DFT results

2×1-reconstructed silicon (001) surface passivated with hydrogen, reaction GeH3SiH3(g) + H* → GeH3* + SiH4(g) (exchange with a surface group; the molecule's Ge atom gives one of its own H atoms to the leaving group, and takes the surface's) at a surface Si atom, computational cell spanning 2.36 nm^2
functional: r²SCAN+rVV10
length of the new Ge-Si bond in the product: 2.37 Å
length of the new Ge-H bond in the product: 1.53 Å

TiSi₂ (Cmcm), interstitial Ag (Agᵢ) diffusion, a < c < b
functional: optB86b-vdW on r²SCAN geometries
remark: not checked against measurements
migration barrier (within the (010) plane): 1.55 eV
upper bound on the migration barrier (in all three dimensions): 2.19 eV
solution energy at the highest saddle (against bulk Ag): 6.08 eV

gas-phase ion-pair formation e⁻ + Zr(tBu)(OMe)3 → Zr(tBu)(OMe)2⁺ + OCH3⁻ + e⁻
functional: PBE0-D3(BJ)//ωB97X-D3(BJ)
remark: not checked against measurements
thermochemical threshold energy at 0 K: 8.87 eV

clean Ni(111) surface, N atom (in C6H18N3Ti; bonded to 2 C and Ti, and to Ni of the surface) of the adsorbed product of the step Ti(NMe2)4 → Ti(NMe2)3* + NMe2*, coverage 1.20 × 10¹⁴ cm⁻²
functional: r²SCAN ΔSCF on r²SCAN+rVV10 geometries
remark: not checked against measurements; the product may have lower forms
core-level N 1s binding-energy shift (relative to N bonded to 2 C and Ti in gaseous Ti(NMe2)4, after adding the adsorbate-free surface's work function): 0.46 eV
initial-state part of the N 1s shift (relative to N bonded to 2 C and Ti in gaseous Ti(NMe2)4, after adding the adsorbate-free surface's work function): 2.59 eV
final-state (screening) part of the N 1s shift (relative to N bonded to 2 C and Ti in gaseous Ti(NMe2)4, after adding the adsorbate-free surface's work function): -2.13 eV

amorphous In-Ga-Zn oxide (In:Ga:Zn = 10:1:1), O atom (bonded to 2 In, 1 Ga and 1 Zn; 3.37 Å from the defect) at an O vacancy (charge 0; the missing O was bonded to 3 In and 1 Ga; nearest metals Ga at 1.5 Å, In at 2.2 Å, In at 2.2 Å, In at 2.8 Å and In at 3.6 Å)
functional: LAK on r²SCAN geometries
remark: such values missed their lab check; a learned potential made the glass; the structure isn't a minimum in HSE06; includes a lasting rearrangement of the glass
quadrupole coupling C_Q of ¹⁷O: 1.74 MHz

first intermediate in the aqueous cleavage of the Si-O bond of Si-OH at a corner of the cube Si8O12, whose other corners bear H (a cluster model of SiO2) by HF, 3 further explicit waters, etchant at 1 mol/L, associative path; at this point: adduct
functional: ωB97M-V/SMD//B3LYP-D4
Si-O Wiberg bond order (bond to the leaving group): 0.65
intrinsic atomic orbital charge on the central Si: 1.92 e
intrinsic atomic orbital charge on the leaving O: -0.82 e
Si-F Wiberg bond order (new bond): 0.49

amorphous indium gallium zinc oxide with an atomic ratio of In:Ga:Zn = 3:1:1, O atom (bonded to 2 In and 1 Ga; to 3 In and 1 Ga without the defect; 2.32 Å from the defect) at an O vacancy (charge +2; the missing O was bonded to 2 In and 1 Ga; nearest metals Ga at 2.1 Å, In at 2.2 Å, In at 2.3 Å, In at 3.1 Å and Zn at 3.4 Å)
functional: DFT (r2SCAN)
remark: not checked against measurements; a learned potential made the glass; without the cell's charged background, about 0.2 eV higher per unit of positive charge; with the core hole its sign may differ
initial-state O 1s binding-energy shift (relative to its element's mean in the defect-free film): 0.09 eV
initial-state O 1s binding-energy shift (relative to the same atom without the defect): 0.09 eV

transition-state structure for O diffusing into NiSi(010) (Ni/Si termination), axes b < a < c, the most weakly bound atom of an adsorbed layer of 10.4 O atoms/nm² (6 per cell), with the others left on the surface, between its most stable site up to 2.15 Å deep and that 2.15 to 4.3 Å deep
functional: rev-vdW-DF2
height of O above the clean surface's top atoms: -1.98 Å
distance from O to the nearest Si: 1.68 Å
distance from O to the nearest Ni: 1.88 Å
distance from O to the nearest other O of the layer: 3.26 Å
Bader charge of O: -1.36 e

Al-doped rocksalt ZnO with Al on 4.17% of cation sites and charge-compensating cation vacancies on 2.08%, fully relaxed, single Zn₄₅Al₂O₄₈ SQS
functional: r²SCAN+rVV10
effective coordination number of Zn: 5.9
mean bond length of Zn: 2.121 Å
effective coordination number of Al: 5.9
mean bond length of Al: 1.941 Å
effective coordination number of O: 5.7
mean bond length of O: 2.110 Å

amorphous GaZnO_x (Ga/Zn = 1/1), O atom (bonded to 2 Ga and 2 Zn at 1.84 to 2.22 Å), pristine structure from quench run 7
functional: LAK on r²SCAN geometries
remark: such values missed their lab check; a learned potential made the glass
quadrupole coupling C_Q of ¹⁷O: -3.90 MHz

the aqueous equilibrium [Ni(C3H4N2)2(H2O)4]²⁺ ⇌ [Ni(C3H4N2)2(OH)(H2O)3]⁺ + H⁺, ligand, in any protonation state: imidazole
functional: PBE0-D3(BJ)/SMD//B3LYP-D4 with no outer waters and a literature proton hydration energy
remark: the same calculation in ωB97M-V/SMD missed its lab check; the method's mean absolute error on like measurements is 4.1 log units
pKa at 25 °C: 13.9

amorphous indium gallium zinc oxide with an atomic ratio of In:Ga:Zn = 3:2:1, hydroxyl's H at interstitial H (charge -1; with two electrons trapped on metals)
functional: HSE06 on r²SCAN geometries
remark: such values missed their lab check, which had only other elements; a learned potential made the glass; most sites may ionize in a larger cell; some sites aren't minima in HSE06; some sites include a lasting rearrangement of the glass; most sites are probably less stable than at charge +1
size of the quadrupole coupling C_Q of ²H (mean over 32 sites): 0.239 MHz
size of the quadrupole coupling C_Q of ²H (lowest of 32 sites): 0.138 MHz
size of the quadrupole coupling C_Q of ²H (highest of 32 sites): 0.304 MHz
scatter (1σ) of the size of the quadrupole coupling C_Q of ²H (over 32 sites): 0.050 MHz
size of the quadrupole coupling C_Q of ²H (mean over the 9 sites where its O is bonded to 2 In and 1 Ga): 0.220 MHz
size of the quadrupole coupling C_Q of ²H (mean over the 3 sites where its O is bonded to 2 In and 1 Zn): 0.272 MHz